First-principles data

crystal; symmetry; case; theory; solution energy of Cu [eV]; Cu dissolution enthalpy under solute-saturated conditions [eV]; relaxation volume of the Cu solute [Å3]; enthalpy of solution at saturation relative to that from the pure element [eV]
AlTi7N8; Fm-3m; dilute solid solution of copper; r²SCAN; 0.59; 0.59; 2.5; 0.00